Calculated properties

Formula & Symmetry & Method & Result \\
\hline
monoclinic ordered Ta$_{0.5}$Nb$_{0.5}$P & #8 & r2SCAN & average distance from P to its 6 nearest neighbors 2.537 Å \\
Mg6Sb2PAs & C2/m & PBEsol & average distance from P to its 6 nearest neighbors 2.594 Å; average distance from Sb to its 6 nearest neighbors 2.868 Å \\